First-principles data

| Crystal | Space group | System | Theory | Remark | Magnetic moment per atom [μB per atom] | experimental value |
|---|---|---|---|---|---|---|
| orthorhombic B2 Co1 Fe1 | No. 26 | (001) in-plane biaxial strain of -2.4% | vdW-DF-C09 | - | 0.28 | - |
| tetragonal Ba2 O6 Ru1 Ti1 | No. 123 | - | rSCAN | doubtful | 0.20 | - |
| Cl3 Mo1 | - | ultrathin sheet, both in-plane lattice constants changed by +3.6% | PBEsol | - | 0.25 | - |
| rhombohedral Co1 Ni1 O2 | No. 166 | ε_[0001] = +0.75%, uniaxial | PBEsol | - | 0.25 | - |
| monoclinic Cd1 Cu2 Mg1 O4 | No. 6 | ordered Pm structure with 46% unlike-atom pairs | WC | - | 0.00 | - |
| rhombohedral Fe1 In1 O3 | No. 155 | - | PBEsol | - | 0.00 | - |
| L12 FeNi3 | Pm-3m | -1% biaxial strain in the (001) plane | PBEsol | - | 1.16 | unstrained FeNi3 (Cu3Au type, Pm-3m): saturation moment per atom 1.2 μB (0 K, ordered state) |
| MnSbS2Br | C2/m | spins alternating (001) planes | HSE06 | - | 0.00 | - |